Simulation summary

Crystal & Symmetry & System & Theory & Remark & Result \\
\hline
BaMgPH & P3m1 & - & PET-OMat-S (machine-learned potential) & - & volume 22 Å³ per atom \\
rhombohedral InAlO3 & #148 & - & TM & - & hole mass (harmonic mean over directions) 2.047 m_e \\
monoclinic WNb & #11 & - & PET-OMat-S (machine-learned potential) & - & energy of formation 0.0 eV per atom \\
rhombohedral Cd2Sc3InO8 & #166 & (0001) in-plane biaxial strain of -1.2% & GGA-PBEsol & - & energy relative to the unstrained cell 3.112 meV/atom; mean in-plane stress, positive in tension -3.201 GPa \\
TaNb6Pd & Pm-3 & - & r²SCAN & doubtful & resistivity at 300 K 171 μΩ cm \\
Li4HCl2Br & P2/m & - & GGA-PBEsol & - & bulk modulus 29 GPa \\
AgLiSn2Br6 & R3 & - & r2SCAN+D3(BJ)-ATM & without LO-TO splitting & top optical phonon 220 cm⁻¹ \\
BiInS3 & P21/m & -0.8% biaxial strain in the (010) plane & r²SCAN & - & lattice constant a 6.553 Å; lattice constant b 3.914 Å; density 5.464 g/cm³; mean distance to the nearest neighbour 2.640 Å; shortest distance from In to its first shell of neighbours 2.615 Å; longest distance from In to its first shell of neighbours 2.707 Å \\
rhombohedral SrTiBr6 & #166 & - & r²SCAN & - & static permittivity 6 \\
orthorhombic HfNb2C2 & #71 & - & HSEsol+SOC & - & density of states within about 0.2 eV of the Fermi level 0.224 states/eV per atom \\
In4GaAsSb4 & R3m & at 1.5 GPa & GGA-PBEsol & - & volume 31 Å³ per atom \\
Al3Sc2Au2Zn & P-4m2 & - & r²SCAN & - & energy of formation -0.5 eV per atom \\
monoclinic K3MgZnBiO6 & #5 & - & HSE & - & energy of formation -1.5 eV per atom \\
tetragonal Ga2SiS & #122 & ε_[100] = -1%, uniaxial & r2SCAN-L & - & energy relative to the unstrained cell 0.322 meV/atom; uniaxial stress, positive in tension -0.632 GPa \\
tetragonal Cs2Ca2SbBi & #99 & - & HISS+SOC & - & lowest optical phonon at the zone centre (negative if imaginary) 40.29 cm⁻¹ \\
cubic IrPTe & #198 & - & r2SCAN0 & - & volume 18 Å³ per atom \\
AlNbO4 & Cmmm & - & r²SCAN & - & volume 10 Å³ per atom \\
rhombohedral ordered Mg0.25Cd0.75S & #160 & (10-10) in-plane biaxial strain of -3% & GGA-PBEsol & - & energy relative to the unstrained cell 10.95 meV/atom; mean in-plane stress, positive in tension -2.394 GPa \\
RbCdF2Cl & P4mm & - & DD-RSH-CAM & - & calculated band gap 7.8 eV \\
rhombohedral NaBe4P3 & #166 & - & GGA-PBEsol & - & mean electron mass 0.35 electron masses \\
hexagonal BaLaZn4 & #191 & - & HSE12s & - & calculated band gap 0.0 eV \\
triclinic MgGaAlSeS2Te & #1 & - & PET-OMAD-S+D3(BJ) (machine-learned potential) & - & volume 24 Å³ per atom \\
1T-ZrTe2 & - & - & HSE06+D3(BJ) & - & volume 28 Å³ per atom \\
tetragonal Nb7Cu & #123 & - & GGA-PBEsol & - & lowest optical phonon at the zone centre (negative if imaginary) 93.48 cm⁻¹ \\